DFT results

compound; space group; system; theory; remark; result
hexagonal InZrMgC; P-6m2; substitutional boron on the carbon site (BC), sublattice concentration 1/8; DFT-PBEsol; -; substitution energy E_sub 1.02 eV
cubic diruthenium phosphide(1 1 1) slab; Fm-3m; 15.8 Å thin film; vdW-DF; -; mean density of states in a window of roughly ±0.2 eV centred on E_F 1.252 states/eV per atom
ThRu2B2; Fddd; neutral Th vacancy, 30-atom cell, from the pure elements; DFT-PBEsol; -; formation enthalpy 4.60 eV
Al₂RhRu; -; (110) thin film, t ≈ 10 Å, outermost Al atoms replaced with Ti; DFT-PBEsol; -; calculated band-gap energy 0.00 eV
MoP2; Cmc21; -; PET-OMAD-S (machine-learned potential); -; volume 14.3 Å³ per atom
rhombohedral GaZnPtSr; R3m; -; DFT-PBEsol; -; "c13 25.33 GPa; c33 85.76 GPa; c44 15.69 GPa; Poisson's ratio (Hill) 0.316; longitudinal wave velocity of the polycrystalline aggregate 3.649 km s⁻¹; shear sound speed (polycrystalline) 1.892 km s⁻¹"
β-molybdenum disilicide(0001) slab; -; 4.4 Å thin film; PET-OMAD-S (machine-learned potential); -; specific surface energy 2.10 J m-2
orthorhombic bismuth(III) selenide(1 0 0) slab; Pnma; 17.5 Å thin film; WC; -; electron affinity (EA) 4.34 eV
alpha-quartz GeO2; P3221; (0001) surface, 11.4 Å film; DFT-PBEsol; doubtful; "avg. NN distance r_NN 1.760 Å; shortest interatomic distance 1.754 Å"
3R-WS2; R3m; sheet, 3 layers; DFT (LDA); -; direction-averaged hole mass m_h (harmonic mean) 0.782 mₑ
Al2AsBi; P3m1; neutral Al vacancy (next to 1 As and 3 Bi), 36-atom cell, from the pure elements; PBE+D3(BJ); doubtful: it includes the strain energy of another functional's geometry; formation enthalpy 1.04 eV
tetragonal ordered Ti₀.₅Zr₀.₅C(1 1 0) slab; P4/mmm; 15.9 Å thin film; r²SCAN+D3(BJ)-ATM; -; mean density of states in a window of roughly ±0.2 eV centred on E_F 0.145 states/eV per atom